DFT results

Q: What does HSE06 ΔSCF on r²SCAN+rVV10 geometries give for a Cl atom (in Cl3HTa; bonded to Ta; Cl-Ta 2.35 Å; one of 2 alike) of the adsorbed product of the step O-TaCl4* + SiH4 → O-TaHCl3* + SiH3Cl (earlier: TaCl5 binds at O-H and loses Cl as HCl) on SiO2(101) (α-cristobalite, single SiOH: 4.9 nm⁻²) (θ = 0.61 nm⁻²) (remark: its lab check passed, but had no case like this; the product may have lower forms)?
A: The BE(Cl 2p3/2) relative to E_vac of the surface prior to adsorption (single-line experimental calibration) is 204.93 eV.

Task: estimate the PBEsol ΔSCF on r²SCAN+rVV10 geometries result for a Cl atom (bonded to Si, and to Mg of the surface; one of 2 alike) of intact adsorbed SiH2Cl2 on clean (100) surface of MgO (θ = 0.71 nm⁻²) (remark: its lab check passed, but had no case like this; a bond of the surface opens).
Answer: BE(Cl 2p3/2) relative to E_vac of the surface prior to adsorption (single-line experimental calibration) 203.06 eV